Simulation summary

| crystal | symmetry | system | theory | remark | result |
|---|---|---|---|---|---|
| CoAuSn6 | R-3, #148 | (10-10) slab, 9.1 Å film | HSE06 hybrid DFT | doubtful: it includes the strain energy of another functional's geometry | surface energy 0.45 J/m2 |
| V2AgO6 | P-1, #2 | (110) slab, 9.9 Å film | HISS | - | calculated band gap 2.65 eV |
| Hf2Rh2In | P4/mbm, #127 | (100) slab, 3.8 Å film | r2SCAN meta-GGA | - | work function 4.23 eV |
| YbCu2 | P63/mmc | neutral Cu vacancy (site 1 of 2), 36-atom cell | r2SCAN meta-GGA | doubtful: the average over energy may be far from the value at the Fermi level itself, and can even change the other way | density of states within about 0.4 eV of the Fermi level 2.896 states/eV per atom |
| CaRhP | I41md, #109 | - | GGA-PBEsol | without LO-TO splitting | highest zone-center phonon frequency 374 cm-1 |
| Sr2ScBiO6 | P21/c, #14 | titanium-for-scandium substitution (Ti_Sc), 1 in 4 | HSE06 hybrid DFT | - | calculated widest gap near the Fermi level 2.417 eV; calculated gap between filled and empty levels 0.000 eV |
| Mg2Ir2Si | P4/mbm, #127 | (100) slab, 12.2 Å film | r2SCAN meta-GGA | - | work function 4.05 eV |
| Cs2SnBr4I2 | I4/mmm | (100) surface, 11.9 Å film | r2SCAN meta-GGA | - | ionization energy 6.56 eV |
| Cd5HgSeTe5 | P3m1, #156 | gallium-for-mercury substitution (Ga_Hg), 1 in 4 | DFT-LDA | doubtful: the moment doesn't fit the electron count, so bands are partly filled on this k-mesh | net spin moment of the cell 0.553 μB; largest spin moment on one atom 0.133 μB |
| MgZrNi2 | Amm2 | - | SevenNet-0 (machine-learned potential) | - | volume 16.2 Å³/atom |
| InAl2PSb2 | P3m1, #156 | (11-20) slab, 6.4 Å film | DFT-LDA | - | surface energy 0.63 J/m2 |
| Sr2NiGe | R3m, #160 | aluminum-for-germanium substitution (Al_Ge), 1 in 7 | GGA-PBEsol | - | density of states within about 0.4 eV of the Fermi level 0.852 states/eV per atom |
| Fe2CoNi4 | I4/mmm, #139 | - | r2SCAN meta-GGA | - | lattice constant a 2.470 Å; lattice constant c 25.08 Å; density 8.801 g/cm³; mean distance to the nearest neighbour 2.463 Å; shortest distance between two atoms 2.447 Å |
| Ba2Sr3InGa5 | P-6m2, #187 | cadmium-for-gallium substitution (Cd_Ga) (3-fold site), 1 in 20 | GGA-PBEsol | - | substitution energy 0.45 eV |
| BaMgO2 | P4/nmm, #129 | (100) slab, 5.9 Å film | GGA-PBEsol | - | ionization energy 4.03 eV |
| La3Bi2Te | P-3m1, #164 | - | r2SCAN meta-GGA | - | lattice constant a 4.675 Å; lattice constant c 11.43 Å |